When Ti_Si–Mg_Si in beta-Si₃N₄ [P6₃/m] (minimum-energy configuration at every charge state) is calculated with DFT-HSE06 (remark: not checked against measurements), the P_min (q = 0), lowest principal value of the elastic dipole tensor Pij (P > 0 for expansion) is 9.3 eV, the P2 (q = 0), elastic dipole tensor eigenvalue with P1 ≤ P2 ≤ P3 (positive for expansion) is 19.7 eV and the maximum eigenvalue of the elastic dipole tensor Pij for q = 0 (positive = expansive) is 33.6 eV.
We ran HSE06//r2SCAN+rVV10 on silicon (100) surface, initially bare with p(2×2) buckled dimers, with 3.4 × 10¹⁴ I atoms/cm² adsorbed (surface area of 1.18 nm² per cell) (remark: r2SCAN+rVV10 missed its lab check on level shifts) and found that its ΔV_vac relative to the unmodified surface, referenced to the bulk-like potential in the slab interior is 0.19 eV.
When a Zn atom (bonded to 4 O; 2.71 Å from the defect) at an O vacancy holding two H (charge +2; as one H on metal and a hydroxyl; the missing O was bonded to 4 Zn; nearest metals Zn at 1.9 Å, Zn at 1.9 Å, Zn at 2.1 Å, Zn at 3.2 Å and Zn at 3.4 Å) in a-In-Zn-O (cation ratio In:Zn = 1:3) is calculated with HSE06 on r2SCAN geometries (remark: such values missed their lab check; a learned potential made the glass; the sign means little, as η is near 1), the ⁶⁷Zn NQCC (C_Q) is -19.7 MHz.
When Cr_As in monoclinic As₂Se₃ [P2₁/c] (3-fold Se-coordinated 4e site, d_avg = 2.42 Å, growth conditions minimizing the formation energy, μ_Cr = -1.8 eV and μ_As = 0 eV with the elemental references set to zero) is calculated with r2SCAN+rVV10 with HSE06 band edges (remark: not checked against measurements), the formation energy E_f of the defect with charge +1 for a Fermi level at the top of the valence band is 1.21 eV, the formation energy E_f of the defect with charge 0 for a Fermi level at the top of the valence band is 1.37 eV, the formation energy E_f of the defect with charge -1 for a Fermi level at the top of the valence band is 2.78 eV, the formation energy E_f of the defect with charge -2 for a Fermi level at the top of the valence band is 4.87 eV and the ΔHf (EF = E_VBM + Eg/2) is 1.37 eV.
We ran transition-state theory on RPBE//r2SCAN+rVV10 on the reaction MoCl5 → MoCl4* + Cl* (dissociative adsorption) on adsorbate-free Ag(111) (A = 1.15 nm² per surface cell) (remark: r2SCAN+rVV10 missed its lab check on barriers) and found that its log10[k(100 °C)/s⁻¹], starting from the adsorbed state is 8.6, its log10[k(200 °C)/s⁻¹], starting from the adsorbed state is 9.5, its log10[k(300 °C)/s⁻¹], starting from the adsorbed state is 10.1 and its log10[k(400 °C)/s⁻¹], starting from the adsorbed state is 10.5.
When o-ZrO₂ (Pca2_1) anion-codoped with N (1.56% of the anion sites) and H (1.56% of the anion sites) (variable-cell relaxation to zero stress, Zr₃₂O₆₂NH supercell) is calculated with DFT-HSE06 (remark: not checked against measurements), the theoretical band gap Eg (counting any defect levels) is 4.98 eV.
We ran r2SCAN+rVV10//rev-vdW-DF2 on AlCl₃* → AlCl₂* + Cl* on Al/Ni-terminated NiAl(110) with 3.0 EtCp/nm² preadsorbed (in-plane cell area 1.64 nm²) (remark: the same calculation in rev-vdW-DF2 missed its lab check on clean surfaces' barriers; any barrier to entering the layer is left out) and found that its transition-state energy relative to the gas-phase reactant is -1.11 eV.
We ran harmonic transition-state theory on rev-vdW-DF2 on the reaction Al(N(CH3)2)3* → Al(N(CH3)2)2* + N(CH3)2* on Al/Sc-terminated Al3Sc(111) precovered with 2.0 Me-amd per nm² (2.03 nm² cell, Me-amd: N,N'-dimethylacetamidinate) (remark: this method missed its lab check on clean surfaces' barriers; may be too fast, as any rise to the separated fragments isn't counted) and found that its log₁₀ of the forward rate constant kf (s⁻¹) at 200 °C is 6.0, its log₁₀ of the forward rate constant kf (s⁻¹) at 300 °C is 7.3, its log₁₀ of the forward rate constant kf (s⁻¹) at 400 °C is 8.1 and its log10 of the reactive sticking coefficient at 300 °C, neglecting site blocking by the layer is -0.1.
When Sc_Ga–Be_Ga in wurtzite GaN [P6₃mc] (charge -1, atom: Be with 4 N at 1.79 to 1.88 Å, part of the defect) is calculated with PBEsol ΔSCF on r2SCAN geometries (remark: such values missed their lab check, which had only other elements), the ΔEB(Be 1s) relative to Be_Ga (q = -1) is -0.03 eV.
When the etch step CF4(g) → CF2 (on 1 N) + 2 F (each on 1 Al), with the surface's Al-N formed, and Al-N parted (CF4 breaking its C-F bond) on clean (101̄0) facet of AlN (simulation cell of 0.93 nm²) is calculated with r2SCAN+rVV10 (remark: crowded by its periodic images), the slab HOMO energy vs. vacuum before the reaction step is -5.85 eV, the slab LUMO energy vs. vacuum before the reaction step is -2.73 eV and the transition-state shift in the cell's outward dipole moment, referenced to the surface before the step is 0.12 e Å.
When Y_Hf–La_Hf in hafnon (HfSiO₄) (charge 0, spin 1, about C1 symmetry, nucleus: O with 1 Si at 1.66 Å and 2 Hf at 2.18 to 2.29 Å, 2.26 Å from the atom with the most spin) is calculated with PBEsol on HSE06 geometries (remark: the defect's images may have set the spin's place), the ¹⁷O hyperfine coupling (Axx + Ayy + Azz)/3 is -16.4 MHz, the ¹⁷O dipolar hyperfine coupling T (A∥ = a_iso + 2T) is -23.7 MHz, the quadrupolar coupling constant χ of oxygen-17 is 3.35 MHz and the Voronoi atomic spin population ρ is 0.297 electrons.
We ran r2SCAN on r2SCAN+rVV10 geometries on a C atom (in C6H14N; bonded to H, N and 2 C; C-N 1.50 Å, C-C 1.53 to 1.54 Å) of the adsorbed product of the step SiH3(NiPr2) → SiH3* + NiPr2* on (110) surface of tungsten with a 2×1 superstructure of oxygen in threefold hollows at half-monolayer coverage (coverage = 0.88/nm2) (remark: the product may have lower forms) and found that its initial-state Bader charge of C (no core hole) is 0.35 e, its final-state partial charge on C from Bader analysis, including the charge of the core hole is -0.70 e and its adsorbate's uptake of Bader electrons in response to core ionisation (overstates the charge transfer) is 0.56.
When N_O–B_Si in orthorhombic Si₂N₂O [Cmc2₁] (charge +1, spin 1/2, about C1 symmetry, nucleus: O with 2 Si at 1.60 to 1.64 Å, 4.02 Å from the atom with the most spin) is calculated with DD-PBE0 on HSE06 geometries, the ¹⁷O hyperfine coupling (Axx + Ayy + Azz)/3 is -0.74 MHz, the ¹⁷O dipolar hyperfine coupling T (A∥ = a_iso + 2T) is -1.14 MHz, the quadrupolar coupling constant χ of oxygen-17 is -5.46 MHz and the Voronoi atomic spin population ρ is 0.005 electrons.
We ran r2SCAN with HSE06 band edges on Cd_Zn in cubic Zn₄SeS₃ [P4̄3m] (ordered alloy, under the most favorable growth conditions for the defect, Δμ_Cd = -1.53 eV and Δμ_Zn = -1.7 eV relative to the elemental phases) (remark: not checked against measurements) and found that its formation energy E_f of the defect with charge 0 for a Fermi level at the top of the valence band is 0.28 eV and its formation energy E_f of the defect with charge -1 for a Fermi level at the top of the valence band is 4.26 eV.
When an ordered monolayer of the carboxylic acid C12H22O2 (R-COOH → RCOO* + ½ H2, R = undec-10-enyl) on bare Ir(111) substrate (molecular coverage 5.24 nm⁻², 1 per periodic cell) is calculated with rev-vdW-DF2 (remark: this kind of calculation missed its lab check; such tilts were far too large), the chain tilt θt away from the perpendicular to the surface is 25 deg.
We ran TASK on r2SCAN geometries on F-43m CdTe containing 9.0×10²⁰ cm⁻³ of N_Te defects (6.25% of Te sites) (regular array of uncharged dopant atoms, r2SCAN+rVV10-optimized cell of the undoped host, spin-orbit effects omitted) (remark: not checked against measurements) and found that its number of delocalised holes introduced per dopant is 1.